Calculated properties

| crystal | space group | theory | result | experiment |
|---|---|---|---|---|
| orthorhombic ordered AlP0.25As0.75 | Amm2 | PET-OMat-S (machine-learned potential) | G_Hill 40.86 GPa; polycrystalline Young's modulus (Hill) 102.8 GPa | - |
| GaAl2Sb3 | P3m1 | PET-MAD-S 1.6 (machine-learned potential) | G_Hill 26.53 GPa; polycrystalline Young's modulus (Hill) 67.75 GPa; elastic stiffness c11 92.00 GPa; elastic stiffness c12 32.69 GPa; elastic stiffness c13 26.90 GPa; elastic stiffness c33 97.94 GPa | - |
| KMgBi | P4/nmm | PBEsol | G_Hill 13.52 GPa; polycrystalline Young's modulus (Hill) 33.59 GPa; elastic stiffness c11 50.41 GPa; elastic stiffness c12 7.02 GPa; elastic stiffness c13 12.42 GPa | - |
| trigonal In2GaAlO4 | P-3m1 | SevenNet-l3i5 (machine-learned potential) | G_Hill 59.41 GPa; polycrystalline Young's modulus (Hill) 151.6 GPa; elastic stiffness c11 217.9 GPa; elastic stiffness c12 83.98 GPa; elastic stiffness c13 0.42 GPa; elastic stiffness c33 420.8 GPa | - |
| rock-salt indium(III) nitride | - | PBEsol | G_Hill 104.1 GPa; polycrystalline Young's modulus (Hill) 261.4 GPa; elastic stiffness c11 286.2 GPa; elastic stiffness c12 123.9 GPa; elastic stiffness c44 123.0 GPa | - |
| trigonal InGaAlAs3 | P3m1 | MACE-MPA-0 (machine-learned potential) | G_Hill 26.44 GPa; polycrystalline Young's modulus (Hill) 69.45 GPa; elastic stiffness c11 106.0 GPa; elastic stiffness c12 43.50 GPa; elastic stiffness c13 34.99 GPa; elastic stiffness c33 119.5 GPa | - |
| AlB2-type hafnium diboride | - | PET-OMAD-S (machine-learned potential) | G_Hill 207.8 GPa; polycrystalline Young's modulus (Hill) 477.1 GPa; elastic stiffness c11 538.1 GPa; elastic stiffness c12 47.71 GPa; elastic stiffness c13 127.1 GPa; elastic stiffness c33 364.3 GPa | shear modulus = 223 GPa (ceramic), Young's modulus = 500 GPa (298 K) |
| C15 SrPd2 | - | PET-OMat-S (machine-learned potential) | G_Hill 30.50 GPa; polycrystalline Young's modulus (Hill) 80.95 GPa; elastic stiffness c11 108.2 GPa; elastic stiffness c12 62.89 GPa; elastic stiffness c44 37.22 GPa; ν_VRH 0.327 | - |